Computed values

trigonal HgBa3Na2As2S2 (#164), sulfur vacancy by the study of a defect (r²SCAN, against HSE06's band edges) => defect formation energy for a midgap Fermi level, minimized over the allowed atomic chemical potentials 1.52 eV